First-principles data

thermal ALD of RuAl on Al-terminated RuAl(100) from RuF5, then Al(N(CH3)2)3, then H2, doses: 10 Pa for 2 s then 100 Pa for 10 s then 100 Pa for 10 s, with 5 s purges
functional: a mean-field microkinetic model on rev-vdW-DF2 (worse than guessing on published processes)
remark: this model missed its lab check; saturation is unsure, as dense layers rebuild the surface; no growth of RuAl, with solid AlF3 favoured; that may be false, as this functional puts deposition too far uphill
net Al growth per cycle at 100 °C: 0.00 atoms/nm²
net Ru growth per cycle at 100 °C: 0.00 atoms/nm²
net Al growth per cycle at 200 °C: 0.00 atoms/nm²
net Ru growth per cycle at 200 °C: 0.00 atoms/nm²

RhAl thermal ALD on Al/Rh-terminated RhAl(110) using sequential pulses of [RhCl(PF3)2]2, AlI3 and H2, doses: 10 Pa for 2 s then 100 Pa for 10 s then 100 Pa for 10 s, with 5 s purges
functional: a mean-field microkinetic model on rev-vdW-DF2 (worse than guessing on published processes)
remark: this model missed its lab check; growth from the precursor alone may be false; by-products leave only because the model's crowding weakens their binding; self-limited growth
net Al growth per cycle at 200 °C: 7.1 atoms/nm²
net Rh growth per cycle at 200 °C: 7.1 atoms/nm²

thermal ALD of IrAl on Al/Ir-terminated IrAl(110) from Ir(acac)3, then Al(CH3CH(CH2)CH3)3, doses: 10 Pa for 2 s then 100 Pa for 10 s, with 5 s purges, acac: acetylacetonate
functional: a mean-field microkinetic model on optB88-vdW//rev-vdW-DF2 (worse than guessing on published processes)
remark: this model missed its lab check; the model has no sink for the precursor's carbon, so any that stays limits growth; no growth of IrAl, with solid C favoured; that may be false, as this functional puts deposition too far uphill; not yet steady
net Al growth per cycle at 400 °C: 0.019 atoms/nm²
net Ir growth per cycle at 400 °C: 0.00 atoms/nm²

thermal ALD of CuAl2 on Al-terminated θ-CuAl2(001) from [Cu(iPr-amd)]2, then Al(CH3)3, then H2, doses: 10 Pa for 2 s then 100 Pa for 10 s then 100 Pa for 10 s, with 5 s purges, iPr-amd: N,N'-diisopropylacetamidinate
functional: a mean-field microkinetic model on RPBE//rev-vdW-DF2 (worse than guessing on published processes)
remark: this model missed its lab check; the precursor already loosens a ligand as it lands; the model has no sink for the precursor's carbon, so any that stays limits growth; saturation is unsure, as dense layers rebuild the surface; no growth of CuAl2, with solid AlN favoured; that may be false, as this functional puts deposition too far uphill; the co-reactant alone keeps depositing its own metal; not yet steady
net Al growth per cycle at 300 °C: 0.25 atoms/nm²
net Cu growth per cycle at 300 °C: 0.00 atoms/nm²